{"formula": "TiSi2(001) (C54, bare) vs. SiO2 (amorphous, 4.1 OH/nm²)", "case": "initial uptake of MoCl5 after the inhibitor butanethiol (100 Pa; a layer with a one-molecule gap in each cell wherever it stays), under 10 Pa of precursor", "xc": "transition-state theory on optB88-vdW//r2SCAN+rVV10 (no better than guessing on published processes)", "remark": "r2SCAN+rVV10 missed its lab check on sticking probabilities; first steps on ideal surfaces, not a film's selectivity; one patch of a glass that a learned potential made; the limits are for a further step that takes 1 s or no time; the slab has a lower form; this approach missed its lab check on selectivity; uptake on SiO2 may be too low; uptake on TiSi2(001) is rough", "lower limit of log10 of the uptake rate on TiSi2(001) over that on SiO2 (250 °C)": -9.8, "lower limit of log10 of the uptake rate on TiSi2(001) over that on SiO2 (400 °C)": -11.2, "lower limit of log10 of the uptake rate on TiSi2(001) over that on SiO2 (550 °C)": -11.6, "upper limit of log10 of the uptake rate on TiSi2(001) over that on SiO2 (250 °C)": 0.0, "upper limit of log10 of the uptake rate on TiSi2(001) over that on SiO2 (400 °C)": 0.4, "upper limit of log10 of the uptake rate on TiSi2(001) over that on SiO2 (550 °C)": 0.9}